Simulation summary

With HISS, we obtain for an In-for-W substitution (6-fold site) in a sheet of S1 Te1 W1 (1-in-12 replacement) a net μ_spin per cell of 1 Bohr magnetons and a maximum local spin moment of 0.402 Bohr magnetons.
Calculations on a neutral vacancy on the In sublattice (site 3 of 3) in Al3 Ga1 In4 P8 (space group Cm) (calculated in a cell of 32 atoms) with r²SCAN yield an average outward movement of the atoms coordinating the defect site of -0.783 Å and a maximum atomic displacement in the host lattice of 2.374 Å.
With GW (G0W0@r²SCAN), we obtain for delafossite LaCuO₂ a strong-absorption onset (α = 10 μm⁻¹) of 3.776 eV, a reflectivity at 589 nm of 14.70 %, a real refractive index (589 nm) of 2.243, an extinction coefficient at 589 nm of 0.000, a real refractive index (193 nm) of 2.059 and an extinction coefficient at 193 nm of 0.701.
With r²SCAN+rVV10, we obtain for neutral antisite S on the Se sublattice (site 2 of 3) in Cd5 S1 Se3 Te1 (space group Cm) (relative to the pure elements, supercell of 30 atoms) a formation enthalpy of -0.17 eV.